## unsupported 5-cation-layer HfO2 (-111) slab cleaved from the monoclinic P21/c phase, with 2 × (O replaced by 2 F) on each face per 44 Å² cell
r²SCAN+rVV10 results
remark: not checked against measurements
surface energy (mean of both faces, relative to the crystal and free HF and H2O at 0 K): -0.10 J/m2
E_form referenced to monoclinic P21/c bulk and free molecular HF and H2O at 0 K: -27.8 meV per cation
total-energy change per oxygen atom of the bare film replaced by 2 F, with uptake of HF and release of H2O (exothermic if negative): -2.185 eV
absolute vacuum-level difference between the two surfaces: 0.00 eV
ionisation energy minus that of the adsorbate-free film (taken from the bulk valence band edge, mean of both sides): 1.03 eV